Calculated properties

compound, space group, case, functional, remark, result
Sn2Ge5, Cm, "arsenic-for-germanium substitution (AsGe) (site 3 of 10), 1/30 substitution", r2SCAN+SOC, doubtful: it includes the strain energy of another functional's geometry, substitution energy E_sub 0.18 eV
In5Al2NP6, P1, "Si substituting for P (site 3 of 6), 1 in 12", AM05, doubtful: it includes the strain energy of another functional's geometry, substitution energy E_sub 2.19 eV
(001) VPt5Ni6 surface, Immm, 16.9 Å thick, PET-OMat-S (machine-learned potential), -, surface energy 1.93 J m-2
Hf2PdNi9, P4/mmm, "neutral Ni vacancy (site 4 of 4), 48-atom cell", r2SCAN+rVV10, -, electronic density of states near the Fermi level (within about 0.4 eV) 0.768 states/eV per atom; spin polarisation near the Fermi level -46.08 %; net spin magnetization integrated over the cell 8.833 μB; highest spin moment of any atom 0.804 μB
ordered Ga0.6Al0.4As0.8Sb0.2, Cm, -, PET-OMAD-S (machine-learned potential), without LO-TO splitting, top zone-centre optical mode 352 cm⁻¹
LuScNi2Ga4, Amm2, -, r2SCAN+rVV10, -, heat of formation -0.71 eV per atom
chalcopyrite-type zinc germanium phosphide, -, "lead-for-germanium substitution (PbGe), x_Pb = 10%", HSE06, -, a-axis length 5.499 angstrom; c 10.84 angstrom; ⟨d⟩ from the doped site to its 4 NNs 2.556 angstrom; relative change in mean atomic volume 1.775 %
K2TlCl3, Immm, -, HISS, -, calculated energy gap 5.24 eV